an O vacancy at the 180° domain boundary on the (100) plane in polar Pca2₁ HfO2 (with the tetragonal pattern reversed and the polar layers in register, charge 0, defect at (0.25, 0.25, 0.25) of the non-polar parent's cell, 4-fold O site, one defect per 51 Å² of wall) was studied in PBEsol on r²SCAN+rVV10 geometries (remark: not checked against measurements), where its E_b to the domain wall (positive if attractive) equals 0.104 eV and its absolute domain-to-domain energy difference of the defect equals 0.000 eV.

a proton bonded to O at the 180° domain wall on (100) in polar orthorhombic (Pca2₁) Hf0.5Zr0.5O2 (with the tetragonal pattern reversed and the polar layers in register, cations ordered in planes that alternate along c, charge +1, defect at (0.25, 0.75, 0.25) of the non-polar parent's cell, 3-fold O site, one defect per 51 Å² of wall) was studied in PBEsol on r²SCAN+rVV10 geometries (remark: not checked against measurements; uncorrected for its images' field, which can attract the wall), where its E_b to the domain wall (positive if attractive) equals 0.335 eV and its absolute domain-to-domain energy difference of the defect equals 0.004 eV.

Within r²SCAN+rVV10, a vacancy of N at the 180° domain wall on (10-10) in wurtzite AlN (the zigzag inversion boundary IDB*, at +2% biaxial strain across the polar axis, charge +1, one defect per 93 Å² of wall) (remark: not checked against measurements; uncorrected for its images' field, which can attract the wall) is found to have an E_b to the domain wall (positive if attractive) of 0.189 eV and an absolute domain-to-domain energy difference of the defect of 0.000 eV.

Within LDA on r²SCAN+rVV10 geometries, N in place of O at the head-to-tail 90° domain wall on (011) in polar orthorhombic (Pca21) HfO2 (a twin that exchanges b and c, by the operation (a,c,b), charge -1, defect at (0.25, 0.75, 0.25) of the non-polar parent's cell, O site 3-fold in one domain and 4-fold in the other, one defect per 74 Å² of wall) (remark: not checked against measurements; the periodic cell distorts the wall's potential step; the wall slides freely from some places; a deeper place may be missing; uncorrected for its images' field, which can attract the wall) is found to have an E_b to the domain wall (positive if attractive) of 0.062 eV.

Sr in place of Zn at the 180° domain wall on (21-30) in wurtzite ZnO (an IDB* with a kink every 2½ cells, whose step moves those kinks, charge 0, one defect per 89 Å² of wall) was studied in HSE06 on r²SCAN+rVV10 geometries (remark: not checked against measurements), where its E_b to the domain wall (positive if attractive) equals 0.090 eV and its absolute domain-to-domain energy difference of the defect equals 0.001 eV.

Within HSE06 on r²SCAN+rVV10 geometries, substitutional strontium at the Hf site in the 180° polarization domain wall lying on (100) in Pca2_1 HfO2 (defect of charge -2 at (0, 0, 0) in paraelectric parent coordinates, one per 51 Å² of wall, tetragonal pattern unreversed, polar layers unshifted) (remark: not checked against measurements; the fixed cell favours places midway through a step; uncorrected for its images' field, which can attract the wall) is found to have an E_b to the domain wall (positive if attractive) of 0.163 eV.

Within PBEsol on r²SCAN+rVV10 geometries, Y substituting for Hf paired with an O vacancy at the 180° domain wall on (010) in polar orthorhombic (Pca2₁) HfO2 (X_2^- mode keeps its sign across the DW, polar layers unshifted, q = +1, pair at (0, 0, 0) and (-0.25, -0.25, 0.25) in the nonpolar reference cell, O_3c site, 1 pair/53 Å² of DW) (remark: not checked against measurements; the wall slides freely from some places; uncorrected for its images' field, which can attract the wall) is found to have an E_b to the domain wall (positive if attractive) of 1.154 eV.

substitutional zirconium at the Hf site in the 180° polarization domain wall lying on (110) in Pca2_1 Hf0.5Zr0.5O2 (with the tetragonal pattern reversed and the polar layers in register, cations ordered in planes that alternate along c, charge 0, defect at (0.5, 0.5, 0) of the non-polar parent's cell, one defect per 74 Å² of wall) was studied in HSE06 on r²SCAN+rVV10 geometries (remark: not checked against measurements), where its E_b to the domain wall (positive if attractive) equals 0.020 eV and its absolute domain-to-domain energy difference of the defect equals 0.001 eV.

Si_Al substitutional defect at the 180° DW on (21-30) in wz-AlN (IDB* model, kink interval 2½ cells, step mechanism: kink motion, charge: +1, wall area per defect: 123 Å²) was studied in r²SCAN on r²SCAN+rVV10 geometries (remark: not checked against measurements; uncorrected for its images' field, which can attract the wall), where its E_b to the domain wall (positive if attractive) equals 0.097 eV and its absolute domain-to-domain energy difference of the defect equals 0.000 eV.

Hf in place of Al at the 180° domain wall on (10-10) in wurtzite AlN (the zigzag inversion boundary IDB*, at +4% biaxial strain across the polar axis, charge +1, one defect per 94 Å² of wall) was studied in PBEsol on r²SCAN+rVV10 geometries (remark: not checked against measurements; uncorrected for its images' field, which can attract the wall), where its E_b to the domain wall (positive if attractive) equals 0.116 eV and its absolute domain-to-domain energy difference of the defect equals 0.000 eV.

Within PBEsol on r²SCAN+rVV10 geometries, the Sn_Nb defect at the (11-20) 180° domain wall in R3c LiNbO3 (Y-wall, charge state -1, defect site (0.5, 0.5, 0.5) in rhombohedral coordinates of the non-polar reference structure, 82 Å² wall area per defect) (remark: not checked against measurements; uncorrected for its images' field, which can attract the wall) is found to have an E_b to the domain wall (positive if attractive) of 0.138 eV and an absolute domain-to-domain energy difference of the defect of 0.001 eV.

substitutional aluminum at the Zr site in the 180° polarization domain wall lying on (100) in Pca2_1 ZrO2 (with the tetragonal pattern reversed and the polar layers in register, charge -1, defect at (0, 0, 0) of the non-polar parent's cell, one defect per 51 Å² of wall) was studied in r²SCAN on r²SCAN+rVV10 geometries (remark: not checked against measurements; the wall slides freely from some places; the wall is held partway through a step, so it depends on the defects' spacing; uncorrected for its images' field, which can attract the wall), where its E_b to the domain wall (positive if attractive) equals 0.225 eV.

B substituting for Al paired with O substituting for N at the 180° domain wall on (10-10) in wurtzite AlN (zigzag IDB* with a defect of charge +1 per 93 Å² of wall, located at (0.333, 0.667, 0) and (0.333, 0.667, -0.5) in non-polar parent coordinates) was studied in r²SCAN+rVV10 (remark: not checked against measurements; uncorrected for its images' field, which can attract the wall), where its E_b to the domain wall (positive if attractive) equals -0.001 eV and its absolute domain-to-domain energy difference of the defect equals 0.596 eV.

Within LDA on r²SCAN+rVV10 geometries, B_Al substitutional defect at the 180° DW on (21-30) in wz-AlN (IDB*, 1 kink/2½ cells, kinks shift with the DW step, ε_biaxial = -2% ⊥ polar axis, q = 0, 1 defect/81 Å² of DW) (remark: not checked against measurements) is found to have an E_b to the domain wall (positive if attractive) of 0.287 eV and an absolute domain-to-domain energy difference of the defect of 0.000 eV.

Nb_Ga substitutional defect at the 180° DW on (10-10) in wz-GaN (zigzag inversion domain boundary (IDB*), charge state q = +2, one defect per 99 Å² of wall) was studied in PBEsol on r²SCAN+rVV10 geometries (remark: not checked against measurements; uncorrected for its images' field, which can attract the wall), where its E_b to the domain wall (positive if attractive) equals 0.200 eV and its absolute domain-to-domain energy difference of the defect equals 0.000 eV.

Within r²SCAN+rVV10, Zr in place of Hf at the 180° domain wall on (100) in polar orthorhombic (Pca21) HfO2 (with the tetragonal pattern kept and the polar layers in register, charge 0, defect at (0.5, 0, 0.5) of the non-polar parent's cell, one defect per 51 Å² of wall) (remark: not checked against measurements; the fixed cell favours places midway through a step) is found to have an E_b to the domain wall (positive if attractive) of 0.002 eV.